At the r2SCAN with semicore states level, a Ga atom (bonded to 4 O at 1.82 to 1.84 Å) in amorphous In-Ga-O with In:Ga = 1:5 (melt-quench model no. 6, without defects) (remark: such values missed their lab check; a learned potential made the glass) shows a quadrupole coupling C_Q of ⁷¹Ga of -11.4 MHz.
According to LAK on r2SCAN geometries, a Ga atom (bonded to 5 O; 3.99 Å from the defect) at an O vacancy holding two H (charge 0; as two H on metals; the missing O was bonded to 2 Ga and 1 Zn; nearest metals Ga at 1.7 Å, Ga at 1.9 Å, Zn at 2.0 Å, Ga at 3.0 Å and Ga at 3.2 Å) in amorphous Ga-Zn-O with Ga:Zn = 5:1 (remark: such values missed their lab check; a learned potential made the glass; the sign means little, as η is near 1) has a quadrupole coupling C_Q of ⁷¹Ga of 16.2 MHz.
At the LAK on r2SCAN geometries level, a Ga atom (bonded to 4 O at 1.82 to 1.90 Å) (the highest in coupling of 4 such) in amorphous Ga-Zn-O with Ga:Zn = 2:1 (melt-quench model no. 7, without defects) (remark: such values missed their lab check; a learned potential made the glass) shows a quadrupole coupling C_Q of ⁷¹Ga of 17.1 MHz.